Compound & Symmetry & Case & Method & Remark & Result \\
\hline
Na2OsF7 & P-1 & - & r2SCAN meta-GGA & - & ρ_calc 3.97 g/cc; energy above the convex hull of competing phases 44 meV/atom; cohesive energy (E_coh) 4.07 eV per atom \\
Fe3ReO8 & P1 & (11-1) facet & r2SCAN meta-GGA & may be polar & surface energy per unit area 0.39 J m-2 \\